First-principles data

| compound | space group | theory | V/N [Å^3/atom] |
|---|---|---|---|
| tetragonal Nb-W-Zn compound Nb2WZn | P4/mmm | DFT-HSE06 | 16.4 |